First-principles data

Formula; Symmetry; Theory; Electron effective mass [electron masses]
ScTaO4; Pnc2; r2SCAN; 1.60
thortveitite-type scandium pyrogermanate; #12; r2SCAN; 2.60
C12H26O2; #14; r²SCAN+rVV10; 3.20
Cs2 Na2 Te4 Ti1; #21; r²SCAN+rVV10; 5.20
Bi2 Ca1 Mg2; #164; HSE06 + spin-orbit coupling; 0.25
Ca4Bi2O9; P21/c; r2SCAN; 0.90
C15H17F2NO; #2; r²SCAN+rVV10; 3.70
Cs1 Na1 O3 Sn1; #63; r2SCAN; 0.40